{"compound": "cubic La2O3", "space_group": "Ia-3", "system": "W substituting for La (site 1 of 2), 1 in 16", "method": "AM05", "M_tot per cell [μ_B]": 3}
{"compound": "γ-molybdenum monocarbide", "system": "calcium incorporated on the molybdenum sublattice, site fraction 1/18", "method": "LDA", "D(E) averaged from about 0.4 eV below to about 0.4 eV above EF [states/eV per atom]": 0.383}
{"compound": "S", "space_group": "C2/c", "method": "PBEsol+D3(BJ)", "harmonic average of the effective mass of holes over crystal directions [m_0]": 0.324}
{"compound": "Ti3Ir2CoIn2Al", "space_group": "Amm2", "method": "PBEsol", "D(E) averaged from about 0.4 eV below to about 0.4 eV above EF [states/eV per atom]": 0.631, "spin polarization near the Fermi level [%]": 2.60, "largest atomic spin magnetic moment [μ_B]": 0.342}
{"compound": "Zr4Sb2AsP", "space_group": "P-3m1, no. 164", "system": "(11-20)-oriented surface, 9.6 Å slab", "method": "PET-MAD-S 1.6 (machine-learned potential)", "surface energy γ [J/m^2]": 1.55}
{"compound": "BaMgH4", "space_group": "Cmcm, no. 63", "system": "gallium incorporated on the magnesium sublattice, site fraction 1/8", "method": "LDA", "remark": "doubtful: it includes the strain energy of another functional's geometry", "energy of substitution [eV]": 2.02}
{"compound": "Zr3V3C", "space_group": "Fd-3m, no. 227", "system": "titanium incorporated on the vanadium sublattice (site 1 of 2), site fraction 1/12", "method": "HSE06", "remark": "doubtful: the cell isn't fully relaxed", "D(E) averaged from about 0.4 eV below to about 0.4 eV above EF [states/eV per atom]": 0.874}
{"compound": "Ag4Al7", "space_group": "C2/m", "system": "(001) surface, 6.6 Å film", "method": "PBEsol", "work function [eV]": 4.13}
{"compound": "Hf2In4Ga", "space_group": "P4/mbm, no. 127", "system": "neutral native gallium interstitial, relative to the pure elements, supercell of 28 atoms", "method": "PBEsol", "E_f [eV]": 0.68}
{"compound": "HfAuN", "system": "(010) film, about 10 Å thick (on the ordered crystal's own axes), with Ag for the outermost Au", "method": "HISS", "remark": "doubtful", "D(E) averaged from about 0.2 eV below to about 0.2 eV above EF [states/eV per atom]": 0.223}
{"compound": "Ta2Mo2C3", "space_group": "C2/m, no. 12", "system": "(001)-oriented surface, 15.6 Å slab", "method": "r2SCAN", "work function [eV]": 3.89}
{"compound": "cubic antiperovskite Ca3GeO", "space_group": "Pm-3m, no. 221", "system": "titanium incorporated on the calcium sublattice, site fraction 1/24", "method": "r2SCAN", "a-axis length [Å]": 4.684, "mean distance between the dopant and its 2 nearest neighbours [Å]": 2.224, "change in average atomic volume [%]": -1.356}
{"compound": "Sc9NbGe6", "space_group": "P-6", "system": "close pair", "method": "HSE06", "remark": "doubtful: the average over energy may be far from the value at the Fermi level itself, and can even change the other way", "D(E) averaged from about 0.4 eV below to about 0.4 eV above EF [states/eV per atom]": 0.422}
{"compound": "Ru3Co2NiCu2", "space_group": "C222, no. 21", "method": "r2SCAN", "D(E) averaged from about 0.4 eV below to about 0.4 eV above EF [states/eV per atom]": 1.005, "spin polarization near the Fermi level [%]": -16.41, "largest atomic spin magnetic moment [μ_B]": 1.945}
{"compound": "PdNiAuIn2", "space_group": "P3m1, no. 156", "system": "(11-20)-oriented surface, 8.7 Å slab", "method": "r2SCAN+rVV10", "work function [eV]": 4.51}
{"compound": "Ba3Pt7Sn2", "space_group": "C2/m, no. 12", "system": "neutral platinum vacancy (6-fold site), relative to the pure elements, supercell of 36 atoms", "method": "HSE06", "remark": "doubtful: it includes the strain energy of another functional's geometry", "E_f [eV]": 2.26}